DFT results

crystal & space group & system & functional & remark & result & experiment \\
\hline
tetragonal SnZnLi$_{2}$S$_{4}$ & I-42m & - & r2SCAN+D3(BJ) & - & electron band mass 0.29 m₀ & - \\
rhombohedral Ga$_{2}$In$_{2}$P$_{3}$As & R3m & lattice fixed to that of In$_{2}$Ga$_{2}$P$_{3}$Sb & HSE12s & - & calculated E$_{gap}$ 1.01 eV & - \\
trigonal palladium ditelluride (PdTe$_{2}$) & P-3m1 & uniaxially strained by +2% along [11-20] & r²SCAN & - & strain averaged over the two transverse directions -0.710 % & - \\
trigonal Pt$_{3}$HfS$_{8}$ & P-3m1 & - & r²SCAN & doubtful: it includes the strain energy of another functional's geometry & formation enthalpy -0.80 eV/atom & - \\
LiCa2AgCl6 & R3 & - & r²SCAN & - & electron band mass 0.52 m₀ & - \\
orthorhombic gallium(II) sulfide (GaS) & Pnnm & uniaxially strained by +1% along [100] & r²SCAN & - & a 5.530 Å; cell parameter along the b axis 9.092 Å; cell parameter along the c axis 3.651 Å; mass per unit volume 3.682 g/cc; ⟨d$_{NN}$⟩ 2.318 Å; shortest bond length from S to its first coordination sphere 2.318 Å & unstrained GaS (hexagonal (lamellar), P63/mmc): density = 3.86 g/cm³ \\
Ta3MoW4 & P4/mmm & - & r²SCAN & - & formation enthalpy -0.10 eV/atom & - \\
GaBNAs & P-6m2 & - & GW (G0W0 from r2SCAN) & - & calculated E$_{gap}$ 0.39 eV & - \\
monoclinic Ga$_{2}$Ag$_{2}$SSe$_{3}$ & C2 & (001) in-plane biaxial strain of +0.8% & SevenNet-0 (machine-learned potential) & - & lowest optical-branch frequency at the BZ center (negative for an imaginary mode) 32.36 cm-1 & - \\
rhombohedral tellurium disulfide (TeS$_{2}$) & R-3m & ε$_{biax}$ = -3% in the (0001) plane, all other strains zero & HSE06+D3 & - & calculated E$_{gap}$ 1.00 eV & - \\
In4S4TeSe & C2/m & - & HSE06 & - & calculated direct band gap 0.715 eV & - \\
orthorhombic In$_{2}$TlMo$_{3}$Hf$_{6}$ & Cmmm & - & HSE03 & - & density of states within about 0.4 eV of the Fermi energy 0.433 states/eV per atom; formation energy referenced to the P4/mmm phases of Hf$_{2}$MoIn and Hf$_{2}$MoTl 0.776 meV per atom & - \\
trigonal Sn$_{3}$Pb$_{3}$S$_{4}$Se$_{2}$ & P3m1 & uniaxially strained by -1% along [0001] & r²SCAN & doubtful: the cell may not be fully relaxed & a 4.208 Å & - \\
ZrPt2Se6 & P-3m1 & - & rVV10 & - & formation enthalpy -0.67 eV/atom & - \\
trigonal Zn$_{4}$Ca$_{2}$S$_{5}$Se & P3m1 & - & r²SCAN & - & formation enthalpy -1.27 eV/atom & - \\
trigonal PbGaIO$_{6}$ & P312 & - & HLE17 & - & calculated E$_{gap}$ 2.10 eV & - \\
rhombohedral Pb$_{5}$SSe$_{3}$Te & R3m & - & r²SCAN & - & formation enthalpy -0.64 eV/atom & - \\
Cd4ZnS5 & I-4m2 & - & PBEsol & - & bulk modulus K 64 GPa & - \\
monoclinic AgYSr$_{2}$Se$_{4}$ & P2/m & under 4 GPa pressure & r²SCAN & - & lowest optical-branch frequency at the BZ center (negative for an imaginary mode) 34.96 cm-1; average ε$_{∞}$ 6.266; n$_{avg}$ (long-wavelength limit, mean over directions) 2.503 & - \\
tetragonal CuHf & P4/nmm & - & RPA@r2SCAN & - & formation enthalpy -0.15 eV/atom & - \\
orthorhombic MgSrBaAs$_{2}$ & Cmc2$_{1}$ & - & HSE06 & - & calculated E$_{gap}$ 1.57 eV & - \\
SrCa2O3 & P-3m1 & - & DSH & - & calculated direct band gap 6.999 eV & - \\
rhombohedral SnGa$_{2}$MgO$_{6}$ & R3 & - & r2SCAN+D3(BJ) & - & ε$_{s}$ 12.3 & - \\
orthorhombic Ga$_{3}$AsSb$_{2}$ & Pmm2 & - & HSE06 & - & calculated E$_{gap}$ 0.63 eV & - \\
rhombohedral Zn$_{4}$CdSe$_{2}$Te$_{3}$ & R3m & - & Stillinger-Weber (force field) & - & C44 25.18 GPa; ν$_{H}$ 0.310; longitudinal wave velocity of the polycrystalline aggregate 4.167 km/s; aggregate shear-wave velocity V$_{S}$ 2.188 km/s; elastic-constant Debye temperature T$_{D}$ 242.7 K & - \\
cubic ZrCaH$_{6}$ & Fm-3m & - & HSE06 & - & calculated E$_{gap}$ 3.39 eV & - \\
cubic WKCs$_{2}$F$_{6}$ & Fm-3m & - & PBEsol & - & density of states within about 0.2 eV of the Fermi energy 1.609 states/eV per atom & - \\
trigonal CdAgLaSb$_{2}$ & P3m1 & - & SevenNet-0 (machine-learned potential) & - & lowest optical-branch frequency at the BZ center (negative for an imaginary mode) 44.36 cm-1 & - \\
rhombohedral Pb$_{7}$S$_{5}$Se$_{2}$ & R3m & - & HISS & - & calculated direct band gap 2.275 eV & - \\
monoclinic SnHfSi$_{2}$CGe$_{3}$ & Cm & - & PBEsol & - & formation enthalpy 0.21 eV/atom & - \\
hexagonal VCsI$_{3}$ & P6$_{3}$/mmc & - & SCAN+rVV10 & not the ground state & max. atomic spin moment m$_{s}$ 2.654 μ_B & ordered moment = 1.64 μB (CsNiCl3 type, for V, neutron diffraction) \\
BaCaPt2O6 & Amm2 & - & HSE06 & - & mean bond length at the Ba site for 8-fold coordination 2.646 Å & - \\